Calculated properties

Within AM05+U, tetragonal TiSrO₃ (-1% (001) biaxial strain) is found to have an E_strain of 2.656 meV per atom and an average of the two in-plane principal stresses (tension taken as positive) of -3.302 GPa.
Within GFN1-xTB (tight binding), Ga₅P₂As₂Sb (space group I4̄m2, no. 119) (+3.6% (001) biaxial strain) is found to have an E_strain of 15.74 meV per atom and an average of the two in-plane principal stresses (tension taken as positive) of 2.738 GPa.
W₃MoS₈ (space group Imm2, no. 44) (biaxially strained by +1.6% in the (001) plane, cell otherwise fixed) was studied in MACE-MPA-0+D3(BJ) (machine-learned potential), where its E_strain equals 5.165 meV per atom and its average of the two in-plane principal stresses (tension taken as positive) equals 2.781 GPa.
BiNa₂SbO₆ (space group R3, no. 146) (+1% (0001) biaxial strain) was studied in MACE-MPA-0 (machine-learned potential), where its E_strain equals 2.029 meV per atom and its average of the two in-plane principal stresses (tension taken as positive) equals 2.250 GPa.
Ga₅As₄Sb (space group R3m, no. 160) (uniaxial strain ε = -1.2% along [0001]) was studied in GFN1-xTB (tight binding), where its E_strain equals 1.055 meV per atom and its axial stress under uniaxial loading (tensile positive) equals -1.120 GPa.
GaIn₃Te₂Se₂ (space group P3m1, no. 156) (+1% (0001) biaxial strain) was studied in PBE+D3(BJ), where its E_strain equals 1.062 meV per atom and its average of the two in-plane principal stresses (tension taken as positive) equals 0.597 GPa.
Within PET-OMat-S (machine-learned potential), La2Pd4Ga3Al3 (space group P6/mmm) (+2% biaxial strain in the (10-10) plane, other dimensions held) is found to have an E_strain of 10.40 meV per atom and an average of the two in-plane principal stresses (tension taken as positive) of 4.225 GPa.
Within GFN1-xTB (tight binding), Bi₃TeSe₂ (space group P3̄m1, no. 164) (+3% (0001) biaxial strain) is found to have an E_strain of 9.123 meV per atom and an average of the two in-plane principal stresses (tension taken as positive) of 1.728 GPa.